DFT results

At the SCAN+rVV10 level, a neutral palladium vacancy (V_{Pd}) (12-fold site) in Pd₅SnSi (space group P4/mmm) (relative to the pure elements, supercell of 28 atoms) (remark: doubtful: it includes the strain energy of another functional's geometry) shows a defect formation enthalpy ΔHf of 1.30 eV. According to SevenNet-l3i5 (machine-learned potential), a neutral Na vacancy in NaAgIn2Te4 (space group I-4) (32-atom cell, from the pure elements) has a defect formation enthalpy ΔHf of 1.57 eV. At the r²SCAN level, a neutral gallium vacancy (V_{Ga}) (site 6 of 7) in Ga₇PAs₂Sb₄ (space group Imm2) (relative to the pure elements, supercell of 28 atoms) (remark: doubtful) shows a defect formation enthalpy ΔHf of 3.51 eV. According to HSE, a neutral Bi vacancy (site 2 of 2) in LiAgBi2Se4 (space group P2/m) (32-atom cell, from the pure elements) (remark: doubtful: it includes the strain energy of another functional's geometry) has a defect formation enthalpy ΔHf of 3.15 eV. At the HSE level, a neutral interstitial lithium atom (Liᵢ) in In₃Al₃P₅Sb (space group Cm) (relative to the pure elements, supercell of 36 atoms) (remark: doubtful: it includes the strain energy of another functional's geometry) shows a defect formation enthalpy ΔHf of 0.62 eV. At the WC level, a neutral interstitial fluorine atom (Fᵢ) in Hf₂TiGeO₈ (space group P2/m) (relative to the pure elements, supercell of 24 atoms) (remark: doubtful: it includes the strain energy of another functional's geometry) shows a defect formation enthalpy ΔHf of 0.82 eV. At the PET-OMat-S (machine-learned potential) level, a neutral indium vacancy (V_{In}) (site 4 of 4) in In₄GaAs₃Sb₂ (space group Cm) (relative to the pure elements, supercell of 30 atoms) shows a defect formation enthalpy ΔHf of 2.64 eV. At the WC level, a neutral arsenic vacancy (V_{As}) (site 3 of 5) in Ga₅AlPAs₅ (space group Cm) (relative to the pure elements, supercell of 36 atoms) (remark: doubtful: it includes the strain energy of another functional's geometry) shows a defect formation enthalpy ΔHf of 3.18 eV. According to r²SCAN, a neutral In vacancy (site 2 of 2) in Sc2In3GaN6 (space group C2/m) (36-atom cell, from the pure elements) has a defect formation enthalpy ΔHf of 4.26 eV. At the mBEEF level, a neutral Ni vacancy in Ti2CoNiSi2 (space group Pmc21) (24-atom cell, from the pure elements) (remark: doubtful: it includes the strain energy of another functional's geometry) shows a defect formation enthalpy ΔHf of 2.66 eV. At the GGA-PBEsol level, neutral antisite magnesium on the aluminum sublattice (Mg_{Al}) (site 1 of 4) in Mg₃LaAl₈ (space group P3) (relative to the pure elements, supercell of 36 atoms) shows a defect formation enthalpy ΔHf of 0.24 eV. According to PET-MAD-S 1.6 (machine-learned potential), a neutral interstitial hydrogen atom (Hᵢ) in Hf₂V₂C₃N (space group Pmmm) (relative to the pure elements, supercell of 32 atoms) has a defect formation enthalpy ΔHf of 1.48 eV. At the GGA-PBEsol level, a neutral palladium vacancy (V_{Pd}) in Ca₃Pd₂ (space group P4/mbm) (30-site supercell, μ_Ca at the Ca-rich limit) shows a defect formation enthalpy ΔHf of -0.03 eV. According to vdW-DF2, a neutral La vacancy in SrLa2Ag2Al7 (space group C2/m) (36-atom cell, from the pure elements) (remark: doubtful: it includes the strain energy of another functional's geometry) has a defect formation enthalpy ΔHf of 1.56 eV. At the r²SCAN level, a neutral interstitial boron atom (Bᵢ) in Ta₃W₂Mo₃ (space group R3̄m) (relative to the pure elements, supercell of 32 atoms) shows a defect formation enthalpy ΔHf of 1.25 eV. According to r2SCAN+D3(BJ), a neutral silver vacancy (V_{Ag}) in Mg₆RhAg (space group I4/mmm) (relative to the pure elements, supercell of 72 atoms) has a defect formation enthalpy ΔHf of 0.51 eV. According to GGA-PBEsol, a neutral barium vacancy (V_{Ba}) (next to 2 Ag and 1 Au) in Ba₈AuAg₃ (space group R3̄m) (relative to the pure elements, supercell of 24 atoms) has a defect formation enthalpy ΔHf of 1.58 eV. At the DFT-LDA level, a neutral Ta interstitial in TaPt2SSe5 (space group P3m1) (36-atom cell, from the pure elements) (remark: doubtful: it includes the strain energy of another functional's geometry) shows a defect formation enthalpy ΔHf of 0.01 eV. According to r2SCAN+rVV10, a neutral interstitial copper atom (Cuᵢ) in HfSn₂Pt₂S₁₀ (space group P3m1) (relative to the pure elements, supercell of 45 atoms) has a defect formation enthalpy ΔHf of 0.49 eV. According to PET-OMat-S (machine-learned potential), neutral antisite vanadium on the gold sublattice in V₃Au₂ (space group I4/mmm) (25-site supercell, μ_Au at the Au-rich limit) has a defect formation enthalpy ΔHf of 0.69 eV. At the r²SCAN level, neutral antisite titanium on the hafnium sublattice (Ti_{Hf}) (next to 2 C and 4 N) in TiHfCN (space group Pmm2) (relative to the pure elements, supercell of 32 atoms) shows a defect formation enthalpy ΔHf of 0.26 eV. At the r2SCAN+SOC level, a neutral germanium vacancy (V_{Ge}) (site 11 of 12) in SnGe₁₂Si₃ (space group P3m1) (relative to the pure elements, supercell of 64 atoms) (remark: doubtful: it includes the strain energy of another functional's geometry) shows a defect formation enthalpy ΔHf of 2.65 eV. At the MACE-MPA-0 (machine-learned potential) level, a neutral bismuth vacancy (V_{Bi}) (next to 6 Cu) in AuCu₅Sn₄Bi₂ (space group P3m1) (relative to the pure elements, supercell of 36 atoms) shows a defect formation enthalpy ΔHf of 1.29 eV. According to r2SCAN+SOC, a neutral tungsten vacancy (V_{W}) (3-fold site) in TaNbW₂C₃ (space group R3m) (relative to the pure elements, supercell of 28 atoms) (remark: doubtful: it includes the strain energy of another functional's geometry) has a defect formation enthalpy ΔHf of 1.86 eV. At the GGA-PBEsol level, a neutral Mo-on-Nb antisite in NbMo4Pt2Cu (space group P-4m2) (32-atom cell, from the pure elements) shows a defect formation enthalpy ΔHf of 0.72 eV. At the vdW-DF2 level, a neutral bismuth vacancy (V_{Bi}) in BiSb₂Te₄ (space group R3̄m) (relative to the pure elements, supercell of 28 atoms) (remark: doubtful: it includes the strain energy of another functional's geometry) shows a defect formation enthalpy ΔHf of -1.52 eV. According to r2SCAN+rVV10, a neutral Cs interstitial in Cs2Cu3HfF12 (space group R-3m) (36-atom cell, from the pure elements) (remark: not the ground state; doubtful: it includes the strain energy of another functional's geometry) has a defect formation enthalpy ΔHf of -2.24 eV. According to r²SCAN, a neutral Ge vacancy (site 2 of 2) in GeSi5 (space group R3) (48-atom cell, Si-rich) (remark: doubtful: it includes the strain energy of another functional's geometry) has a defect formation enthalpy ΔHf of 4.09 eV. According to r2SCAN-L, a neutral Ru vacancy (14-fold site) in Ru2RhNi2Al5 (space group P4mm) (40-atom cell, from the pure elements) (remark: doubtful: it includes the strain energy of another functional's geometry) has a defect formation enthalpy ΔHf of 1.37 eV. According to r2SCAN+SOC, a neutral scandium vacancy (V_{Sc}) in Sc₂CoNiGa₁₀ (space group P4/mmm) (relative to the pure elements, supercell of 28 atoms) has a defect formation enthalpy ΔHf of 2.47 eV. At the PET-OMAD-S (machine-learned potential) level, a neutral scandium vacancy (V_{Sc}) (next to 3 Au, 4 Ga and 1 Zn) in Sc₄AuZnGa₂ (space group R3̄m) (relative to the pure elements, supercell of 32 atoms) shows a defect formation enthalpy ΔHf of 2.04 eV. According to r2SCAN+D3(BJ), a neutral oxygen vacancy (V_{O}) (1-fold site) in C₂BiO₃ (space group C2/m) (relative to the pure elements, supercell of 36 atoms) has a defect formation enthalpy ΔHf of 3.96 eV.